Calculated properties

Within r2SCAN+D3(BJ), Bi4Te2S (R-3m) is found to have a formation energy of -0.25 eV per atom. Y4Ga5Ge (yttrium gallium germanide) (#12) was studied in PBEsol, where its formation energy equals -0.64 eV per atom. Within PBEsol, Ba2AlSbO6 (Fm-3m) (on the lattice of Sr2AlSbO6) is found to have a lowest optical phonon at the zone centre (negative if imaginary) of 151.6 cm⁻¹, a mean electronic relative permittivity of 4.397, a long-wavelength refractive index (mean over directions) of 2.097 and a birefringence (extraordinary less ordinary index) of 0.000. Within SevenNet-l3i5 (machine-learned potential), HgGeTeO6 (#149) is found to have an elastic constant C44 of 14.83 GPa, a Poisson's ratio (Hill average) of 0.363, a longitudinal speed of sound in a polycrystal of 4.618 km/s, a transverse speed of sound in a polycrystal of 2.140 km/s and an elastic Debye temperature of 305.3 K. Within PBEsol, ScPt2Si2 (scandium platinum silicide) (#139) is found to have a volume of 15.9 Å³ per atom. YLi2Sn2 (P4/nmm) was studied in HSEsol, where its volume equals 21.0 Å³ per atom. ordered SnCdSe0.5Te1.5 (#12) was studied in PET-MAD-S 1.6 (machine-learned potential), where its lowest optical phonon at the zone centre (negative if imaginary) equals -38.09 cm⁻¹. Within PBEsol, intermetallic MgTiPt4Ga2 (#38) is found to have a formation energy of -0.77 eV per atom. Within rVV10, Co2Ga2Se5 (cobalt gallium selenide) (#164) is found to have a volume of 21.5 Å³ per atom. KTl2TaSe4 (potassium thallium tantalum selenide) (#121) was studied in PBEsol, where its mean electron effective mass equals 1.03 electron masses. Within PBE0, Pb4SrTe5 (lead strontium telluride) (#166) ((0001) biaxial strain, ε = +1.6%) is found to have a calculated band gap of 2.10 eV. Within PBEsol, Be4CdTe5 (I-4m2) is found to have a hole mass (harmonic mean over directions) of 0.312 m_e, a shear modulus (Hill average) of 31.32 GPa, a Young's modulus (Hill average) of 79.17 GPa, an elastic constant C11 of 102.7 GPa and an elastic constant C12 of 21.52 GPa. FeCoPt2 (P4/mmm) was studied in LDA, where its density of states within about 0.2 eV of the Fermi level equals 0.838 states/eV per atom, its mean Fermi velocity equals 3.678 10⁵ m/s, its spin polarisation near the Fermi level equals -40.48 % and its largest spin moment on one atom equals 2.862 μB. Within Stillinger-Weber (force field), ordered Zn0.375Hg0.625Se0.5Te0.5 (#156) (Cm-type order, 50% pairs of dissimilar atoms) is found to have an elastic Debye temperature of 180.6 K. Within HSE06, Co2P2O7 (C2/m) (spins up-up-down) is found to have a net magnetic moment of 0.18 μB per atom. intermetallic Ti4ZnRh (#129) (-1.5% uniaxial deformation along [110]) was studied in PBEsol, where its volume equals 15.2 Å³ per atom. ordered Hf0.5Zr0.5As0.5P0.5 (#187) was studied in r2SCAN, where its density of states within about 0.2 eV of the Fermi level equals 0.256 states/eV per atom, its shear modulus (Hill average) equals 84.59 GPa, its Young's modulus (Hill average) equals 211.0 GPa, its elastic constant C11 equals 214.9 GPa, its elastic constant C12 equals 90.88 GPa and its elastic constant C13 equals 99.05 GPa. Within LDA, SnPt2S3Se3 (#156) (remark: doubtful: it includes the strain energy of another functional's geometry) is found to have a formation energy of -0.43 eV per atom. ZrTi2Se6 (zirconium titanium selenide) (#12) was studied in rev-vdW-DF2, where its formation energy equals -1.20 eV per atom. Within LDA, Co3Ni2AgIn2 (R3m) is found to have a calculated band gap of 0.00 eV. NdTeF (#129) was studied in PBEsol, where its net magnetic moment equals 1.02 μB per atom. Rb3Cs3Cd6AsP5 (#157) was studied in r2SCAN, where its hole mass (harmonic mean over directions) equals 0.121 m_e. intermetallic Zr3Co2Cu3 (#189) was studied in r2SCAN, where its volume equals 15.6 Å³ per atom. intermetallic Fe2Al3 (#139) was studied in r2SCAN+rVV10, where its spin polarisation near the Fermi level equals -19.73 % and its largest spin moment on one atom equals 0.066 μB. Within PBEsol, Li3VO4 (lithium vanadium oxide) (#121) (remark: doubtful) is found to have a hole mass (harmonic mean over directions) of 5.803 m_e. Within HSE06, ordered Cs0.75Na0.25Te (#71) (+0.8% uniaxial deformation along [001]) is found to have a volume of 50.0 Å³ per atom. BaSrHfS4 (Cmmm) was studied in SevenNet-0 (machine-learned potential), where its highest zone-centre vibration of the computed cell equals 438.1 cm⁻¹ and its energy relative to the I4mm order equals 0.241 meV/atom. Pb3ZrTi2O9 (lead zirconium titanium oxide) (#6) (+0.8% uniaxial deformation along [001]) was studied in B3LYP, where its calculated smallest direct gap equals 3.856 eV. Within HSE06, Nb2TaSiGe5 (#5) ((001) biaxial strain, ε = -1.2%) (remark: doubtful) is found to have a density of states within about 0.2 eV of the Fermi level of 0.308 states/eV per atom. intermetallic TiRhAgSn (#216) was studied in HISS (remark: doubtful: the cell is unstable against strain in DFT), where its elastic constant C11 equals 160.5 GPa, its elastic constant C12 equals 172.0 GPa and its elastic constant C44 equals 53.04 GPa. GeS2 (Ibam) was studied in r2SCANh, where its calculated band gap equals 2.86 eV. As measured, GeS2 (phase not stated) has a band gap of 3.4 eV. YPt2Ge2 (yttrium platinum germanide) (#129) (P = 6 GPa) was studied in WC, where its density of states within about 0.2 eV of the Fermi level equals 0.483 states/eV per atom.